compound & symmetry & system & theory & remark & result \\
\hline
Mn$_3$VO$_8$ & Pmmm, orthorhombic & - & GGA-PBEsol & doubtful: it includes the strain energy of another functional's geometry & formation enthalpy -1.94 eV atom⁻¹ \\
MoW$_2$Si$_6$ & C222, orthorhombic & -0.5% uniaxial strain along [001] & MACE-MPA-0 (machine-learned potential) & - & volume per atom 13.4 A^3/atom \\